DFT results

Pb1 Se4 Sn3 [Cmmm], substitutional sulfur impurity at the selenium site (S_{Se}) (next to 1 Pb and 5 Sn), 1 in 16; DFT-HSE06 (remark: doubtful: the cells may differ in a second way, such as a distortion that only some of them made, so their differences needn't come from the stated change); computed HOMO-LUMO gap 0.066 eV
SbTe [P-3m1]; vdW-DF2; computed HOMO-LUMO gap 0.000 eV
Br2 H4 Mn1 O2 [C2/m], neutral missing hydrogen atom (v_{H}), 36-atom cell; DD-RSH-CAM (remark: not the ground state); computed HOMO-LUMO gap 3.893 eV; total magnetization of the cell 19 μ_B; maximum site-projected spin moment 4.474 μ_B
Ge9 Si6 Sn1 [R3m], neutral missing germanium atom (v_{Ge}) (site 5 of 9), 48-atom cell; DFT-HSE06; computed HOMO-LUMO gap 0.000 eV
Au1 Cr1 F6 [R-3], substitutional nickel impurity at the chromium site (Ni_{Cr}), 1 in 4; TM; computed HOMO-LUMO gap 0.000 eV
Ge1 O8 Si2 Sn1 [P2], neutral missing silicon atom (v_{Si}) (site 2 of 2), 24-atom cell; RS-DDH; computed HOMO-LUMO gap 2.966 eV; total magnetization of the cell 4 μ_B; maximum site-projected spin moment 0.742 μ_B
Cu3 Nb1 S2 Te2 [Cmm2], neutral niobium self-interstitial (Nb_{i}), 32-atom cell; Hartree-Fock; computed HOMO-LUMO gap 6.382 eV
Cd1 Pb2 S1 Te2 [P-3m1], neutral lead antisite on the tellurium site (Pb_{Te}), 24-atom cell; DFT-r2SCAN; computed HOMO-LUMO gap 0.000 eV
TlSnCl3 (thallium tin trichloride) [P-1], substitutional indium impurity at the tin site (In_{Sn}), 1 in 6; DFT-HSE06; computed HOMO-LUMO gap 1.165 eV; total magnetization of the cell 1 μ_B; maximum site-projected spin moment 0.322 μ_B
H2 S1 Se1 Y2 [P-3m1], neutral missing sulfur atom (v_{S}), 24-atom cell; DFT-HSE06; computed HOMO-LUMO gap 1.238 eV
Nb3 S5 [P1], substitutional zirconium impurity at the niobium site (Zr_{Nb}) (site 3 of 6), 1 in 12; DFT-HSE06; computed HOMO-LUMO gap 0.000 eV
Ge6 Se3 Sn1 Te4 [Cm], neutral germanium antisite on the selenium site (Ge_{Se}) (site 1 of 3), 56-atom cell; OFR2; computed HOMO-LUMO gap 0.000 eV
Au1 Br6 Cs2 Mn1 [I4/mmm], neutral gold antisite on the cesium site (Au_{Cs}), 30-atom cell; PBE0; computed HOMO-LUMO gap 1.309 eV; total magnetization of the cell 12 μ_B; maximum site-projected spin moment 4.121 μ_B
S6 Te1 Zn7 [R3m], neutral missing sulfur atom (v_{S}) (site 6 of 6), 42-atom cell; DFT-PBEsol; computed HOMO-LUMO gap 0.000 eV
Sb6 Se2 Te7 [Cm]; rVV10; computed HOMO-LUMO gap 0.122 eV
Ge1 Si2 Sn1 [P2/m], substitutional indium impurity at the silicon site (In_{Si}) (next to 1 Ge and 3 Si), 1 in 16; DFT-HSE06 (remark: doubtful: the cell isn't fully relaxed); computed HOMO-LUMO gap 0.000 eV